PET-OMAD-S (machine-learned potential) gives Sc3N2S (space group Immm) an arithmetic mean of the Voigt and Reuss shear moduli of 102.7 GPa, a Young's modulus E in the Hill approximation of 251.3 GPa, a polycrystalline Poisson's ratio ν (Hill average) of 0.224, a longitudinal wave speed cL in a polycrystal of 8.359 km s⁻¹, a shear sound speed (polycrystalline) of 4.988 km s⁻¹ and an elastic Debye temperature θD of 697.8 K.
PET-MAD-S 1.6 (machine-learned potential) gives K2HSBr (space group P21/m) an arithmetic mean of the Voigt and Reuss shear moduli of 8.41 GPa, a Young's modulus E in the Hill approximation of 21.42 GPa, a polycrystalline Poisson's ratio ν (Hill average) of 0.273, a longitudinal wave speed cL in a polycrystal of 3.468 km s⁻¹, a shear sound speed (polycrystalline) of 1.937 km s⁻¹ and an elastic Debye temperature θD of 210.6 K.
r2SCAN gives aluminum monophosphide (space group Cmc21) an arithmetic mean of the Voigt and Reuss shear moduli of 50.66 GPa, a Young's modulus E in the Hill approximation of 128.2 GPa, a max. Γ phonon freq. (computed cell) of 439.7 cm-1, a polycrystalline Poisson's ratio ν (Hill average) of 0.265, a longitudinal wave speed cL in a polycrystal of 8.217 km s⁻¹ and a shear sound speed (polycrystalline) of 4.645 km s⁻¹.
PET-MAD-S 1.6 (machine-learned potential) predicts that TiV2C2 (space group R-3m) has an arithmetic mean of the Voigt and Reuss shear moduli of 125.3 GPa, a Young's modulus E in the Hill approximation of 309.0 GPa, an elastic stiffness constant C11 of 412.9 GPa, an elastic stiffness constant C12 of 87.26 GPa, an elastic stiffness constant C13 of 91.35 GPa and an elastic stiffness constant C33 of 375.4 GPa.
PBEsol predicts that ordered InP0.2Sb0.8 (space group I-4) has an arithmetic mean of the Voigt and Reuss shear moduli of 22.27 GPa, a Young's modulus E in the Hill approximation of 57.62 GPa, an elastic stiffness constant C11 of 71.38 GPa, an elastic stiffness constant C12 of 31.28 GPa, an elastic stiffness constant C13 of 36.62 GPa and an elastic stiffness constant C33 of 66.63 GPa.
PET-OMat-S (machine-learned potential) gives LaScAsTe (space group R3m) an arithmetic mean of the Voigt and Reuss shear moduli of 38.98 GPa, a Young's modulus E in the Hill approximation of 96.97 GPa, an elastic stiffness constant C11 of 101.2 GPa, an elastic stiffness constant C12 of 35.35 GPa, an elastic stiffness constant C13 of 43.97 GPa and an elastic stiffness constant C33 of 123.7 GPa.
PBEsol gives Zn5S2Se2Te (space group R3m) an arithmetic mean of the Voigt and Reuss shear moduli of 29.20 GPa, a Young's modulus E in the Hill approximation of 76.20 GPa, an elastic stiffness constant C11 of 106.6 GPa, an elastic stiffness constant C12 of 48.03 GPa and an elastic stiffness constant C13 of 38.20 GPa.
PBEsol gives Hf2VIrO8 (space group Cmm2) an arithmetic mean of the Voigt and Reuss shear moduli of 92.62 GPa, a Young's modulus E in the Hill approximation of 246.0 GPa, a polycrystalline Poisson's ratio ν (Hill average) of 0.328, a longitudinal wave speed cL in a polycrystal of 6.359 km s⁻¹, a shear sound speed (polycrystalline) of 3.219 km s⁻¹ and an elastic Debye temperature θD of 479.1 K.
PET-OMat-S (machine-learned potential) gives Ga4TeSe5 (space group P1) an arithmetic mean of the Voigt and Reuss shear moduli of 18.83 GPa, a Young's modulus E in the Hill approximation of 45.70 GPa, a max. Γ phonon freq. (computed cell) of 261.0 cm-1, a mixing enthalpy with respect to Cc Ga2Se3 and Cc Ga2Te3 of 11.21 meV atom⁻¹, a polycrystalline Poisson's ratio ν (Hill average) of 0.214 and a longitudinal wave speed cL in a polycrystal of 3.253 km s⁻¹.
PET-OMat-S (machine-learned potential) predicts that Rb2YbCl4 (space group I4/mmm) has an arithmetic mean of the Voigt and Reuss shear moduli of 5.89 GPa, a Young's modulus E in the Hill approximation of 15.99 GPa, an elastic stiffness constant C11 of 46.82 GPa, an elastic stiffness constant C12 of 5.70 GPa, an elastic stiffness constant C13 of 8.42 GPa and an elastic stiffness constant C33 of 31.17 GPa.
PBEsol gives Cd2SnGeN4 (space group I-4) an arithmetic mean of the Voigt and Reuss shear moduli of 58.02 GPa, a Young's modulus E in the Hill approximation of 153.3 GPa, an elastic stiffness constant C11 of 197.3 GPa, an elastic stiffness constant C12 of 117.0 GPa and an elastic stiffness constant C13 of 122.4 GPa.
PBEsol predicts that Rb2HfF4Cl2 (space group C2/m) has an arithmetic mean of the Voigt and Reuss shear moduli of 8.40 GPa, a Young's modulus E in the Hill approximation of 21.38 GPa, a polycrystalline Poisson's ratio ν (Hill average) of 0.273, a longitudinal wave speed cL in a polycrystal of 2.560 km s⁻¹ and a shear sound speed (polycrystalline) of 1.430 km s⁻¹.